Calculated properties

With r²SCAN, we obtain for a Ga atom (neighbours O at 1.81, 1.87 and 1.92 Å; H at 1.62 Å; nearest metal Zn at 2.68 Å; 1.62 Å from the defect) at an O vacancy holding one H (charge -1; as H on metal; the missing O was bonded to 1 In, 1 Ga and 2 Zn; nearest metals Zn at 1.7 Å, Zn at 1.8 Å, Ga at 1.8 Å, In at 2.6 Å and Zn at 3.3 Å) in amorphous InGaZnO4 quenched at 270 K/ps (remark: such values missed their lab check; a learned potential made the glass; it may ionize in a larger cell; metals trap two of the electrons, and in HSE06 such forms are almost never as stable as charge +1) a ⁷¹Ga NMR quadrupolar coupling parameter C_Q of 19.8 MHz and a η (EFG) of 0.74.